Computed values

1. BaSnF₆ in Fm3̄m: revTPSS cell volume per atom 24.1 Å3/atom